La6SbBi5 (C2/m, monoclinic)
functional: HSE12s
calculated VBM–CBM gap: 0.0 eV

HfTi2Si3 (C2)
functional: LAK
remark: doubtful: it includes the strain energy of another functional's geometry
E_mix (ref. TiSi and HfSi, both Cmcm): 21.93 meV/atom

DyNi2Ge2 (I4/mmm, tetragonal)
functional: HSE12
D(E) averaged from about 0.2 eV below to about 0.2 eV above E_F: 0.389 states/eV per atom
spin polarization around the Fermi energy: -7.04 %
maximum site-projected spin moment: 5.073 μB

Rb2LiVS4(010) surface (Fddd, orthorhombic), film thickness 6.5 Å
functional: HISS
VBM depth below vacuum: 5.9 eV

Sr3Bi2O(110) surface (Cmcm, orthorhombic), film thickness 11.3 Å
functional: SevenNet-0 (machine-learned potential)
γ_surf: 0.4 J/m2

Sc2IrO6 (P42/mnm)
functional: r2SCAN+SOC
D(E) averaged from about 0.4 eV below to about 0.4 eV above E_F: 0.481 states/eV per atom

Cs2CuAs (Cmcm)
functional: MS-PBEl
remark: doubtful
CBM effective mass: 0.30 m₀

InB4Sb5 (Imm2), (100) surface, 3.7 Å film
functional: HSE12
remark: doubtful: this k-mesh is coarse for a metal
VBM depth below vacuum: 5.5 eV

CaRu2S6 (P-31m)
functional: DFT-PBEsol
theoretical density: 4.528 g/cm3
⟨d_NN⟩: 2.367 Å
a-axis length: 6.425 Å
length of lattice vector c: 4.458 Å
S–neighbour distance averaged over the 2 closest atoms: 2.332 Å

Ca2Ru2O7 (I41/amd), In substituting for Ru, 1 in 8
functional: DFT-r2SCAN
substitutional energy: 0.4 eV

lizardite-1T (Mg3H4Si2O9), 2D sheet, number of layers: 1
functional: vdW-DF3-opt1
remark: doubtful
electron affinity: 1.4 eV

ordered Ba0.5Sr0.5AgZn(11-20) surface (P-3m1, trigonal), film thickness 6.9 Å
functional: PET-OMAD-S (machine-learned potential)
γ_surf: 0.6 J/m2

FeB4(001) surface (Pnnm, orthorhombic), film thickness 6.0 Å
functional: DFT-r2SCAN
magnetization M: 0.1 Bohr magnetons per atom

Y3PSe2(10-10) surface (P-3m1, trigonal), film thickness 13.8 Å
functional: r2SCAN+D3(BJ)
D(E) averaged from about 0.2 eV below to about 0.2 eV above E_F: 0.385 states/eV per atom

Pd4AgAu3Zn2 (Amm2, orthorhombic)
functional: DFT-r2SCAN
E_f: -0.3 eV/atom

Li2CrO2F (P-3m1, trigonal)
functional: LDA+U
remark: not the ground state
maximum site-projected spin moment: 2.880 μB

Pd2NiZn (Fm-3m, cubic)
functional: DFT-r2SCAN
cell spin magnetic moment: 7.065 μB
maximum site-projected spin moment: 0.829 μB

Mn5Ir (P-62m), (10-10) surface, 15.1 Å film
functional: DFT (LDA)
WF: 4.2 eV

Zn2Ga (I4/mmm), neutral Zn-on-Ga antisite, 27-atom cell
functional: HSEsol
D(E) averaged from about 0.4 eV below to about 0.4 eV above E_F: 0.196 states/eV per atom

chalcopyrite AgAlS2 (I-42d, tetragonal), In at the Ag position, sublattice concentration 1/8
functional: DFT-PBEsol
substitutional energy: 1.2 eV

BaAg3In (I4mm, tetragonal)
functional: DFT-PBEsol
E_f: -0.2 eV/atom

Hf4IrRh3As4 (P-43m, cubic)
functional: PET-OMat-S+D3(BJ) (machine-learned potential)
B_0: 166 GPa

Co3NiO8 (R-3m, rhombohedral), neutral Ni-on-Co antisite defect, 24-atom supercell
functional: HSE12
cell spin magnetic moment: 5 μB
maximum site-projected spin moment: 1.146 μB

FrKI2(11-20) surface (R-3m, rhombohedral), film thickness 13.0 Å
functional: DFT-HSE06
⟨d_NN⟩: 3.603 Å
vertical distance between the film's topmost and bottommost nuclei: 10.83 Å
separation of the closest pair of atoms: 3.429 Å

Sc2CuGa3(11-20) surface (P3m1, trigonal), film thickness 8.4 Å
functional: DFT-r2SCAN
WF: 4.3 eV

BaSiTe3 (P-1, triclinic)
functional: SCAN+rVV10
remark: doubtful: it includes the strain energy of another functional's geometry
E_f: -0.8 eV/atom

ordered MgAs1.75P0.25 (P1, triclinic)
functional: DFT-r2SCAN
B_0: 49 GPa

CoNiCu3Al5 (P4mm, tetragonal), neutral Al-on-Co antisite defect, 40-atom supercell
functional: DFT-PBEsol
D(E) averaged from about 0.4 eV below to about 0.4 eV above E_F: 0.261 states/eV per atom
cell spin magnetic moment: 0.000 μB
maximum site-projected spin moment: 0.000 μB

SiSSe (P21/c, monoclinic)
functional: SevenNet-l3i5+D3(BJ) (machine-learned potential)
atomic volume: 24 A^3/atom

Pd11In5 (P2/m, monoclinic), neutral Pd vacancy (site 6 of 7), 32-atom supercell
functional: DFT-HSE06
D(E) averaged from about 0.4 eV below to about 0.4 eV above E_F: 0.222 states/eV per atom

ordered Sc0.5Ga0.5N(010) surface (Cm, monoclinic), film thickness 8.4 Å
functional: DFT-PBEsol
calculated direct gap E_g,dir: 1.645 eV

WRu2Zn(110) surface (Fm-3m, cubic), film thickness 8.6 Å
functional: BLYP
remark: doubtful: it includes the strain energy of another functional's geometry
γ_surf: 1.9 J/m2